{"compound": "MgVO3", "space_group": "Cmcm", "method": "r2SCAN meta-GGA", "enthalpy of formation [eV per atom]": -2.81}
{"compound": "Ba2Ti3Nb4O18(100) surface", "space_group": "P21/c", "method": "the study of adsorption in HSE06 (starting from r2SCAN's structures)", "E_ads of CO (HSE06) [eV]": -0.26}
{"compound": "Ni4Al", "space_group": "P4/mmm", "method": "r2SCAN+rVV10", "highest magnetic moment on any atom [Bohr magnetons]": 0.93, "magnetization [T]": 0.37, "absolute value of the spin polarization at E_F [%]": 67, "E(lowest non-FM order) − E(FM) [meV per magnetic atom]": 24}
{"compound": "AgTaP2O6(P2O7)", "space_group": "P212121", "system": "beryllium in an interstitial position (Be(i))", "method": "r2SCAN, against HSE06's band edges", "ionisation energy of the defect's deepest level with respect to the closer band edge [eV]": 1.52}
{"compound": "HfZr2N4", "space_group": "Pnma", "method": "r2SCAN meta-GGA", "enthalpy of formation [eV per atom]": -1.84}
{"compound": "Ti6GaGe(0001) surface", "space_group": "P-6m2", "method": "r2SCAN meta-GGA", "surface energy σ [J m-2]": 2.03}
{"compound": "TaMn", "space_group": "Pm-3m", "method": "r2SCAN meta-GGA", "bulk modulus K [GPa]": 254}
{"compound": "Ca2ZrO4", "space_group": "Pbca", "method": "r2SCAN+U, scaled to measurement", "Mn²⁺ luminescence energy from r2SCAN+U [eV]": 2.02}
{"compound": "NaHf3N4", "space_group": "P63/mmc", "method": "DFT (PBEsol)", "enthalpy of formation [eV per atom]": -1.60}
{"compound": "BaCaSi", "space_group": "Pnma", "system": "elements: metals", "method": "r2SCAN meta-GGA", "lowest formation energy of an A_B + B_A antisite defect pair [eV]": 0.57}
{"compound": "Mg2Sn2SbP3", "space_group": "C2", "method": "G0W0@r2SCAN (with r2SCAN's spin-orbit coupling added)", "computed E_g^dir (G0W0+SOC) [eV]": 1.67, "computed minimum direct gap minus fundamental gap from G0W0 with spin-orbit coupling [eV]": 0.00}
{"compound": "ZrOSe", "space_group": "P213", "system": "lithium in an interstitial position (Li(i))", "method": "a hydrogen-like model (on r2SCAN's band mass)", "remark": "a hydrogen-like estimate", "donor ionisation energy (E_C − E_D) [eV]": 0.03, "ionisation energy of the defect's deepest level with respect to the closer band edge [eV]": 0.03}